First-principles data

## aminated (001) surface of monoclinic HfO2 with bridging NH2 and OH densities of 3.8 and 3.8 nm⁻², respectively, reaction N-H* + Hf(NMe2)4 → N-Hf(NMe2)3* + HNMe2 (Hf(NMe2)4 = tetrakis(dimethylamido)hafnium), surface cell area 1.06 nm², p = 10 Pa
transition-state theory on optB88-vdW//r2SCAN+rVV10 results
remark: r2SCAN+rVV10 missed its lab check on sticking probabilities; crowded by its periodic images; the slab has a lower form; with estimated vibrations
log10 of the first-order rate constant for reaction of the adsorbed species, in s⁻¹, at 250 °C: 8.7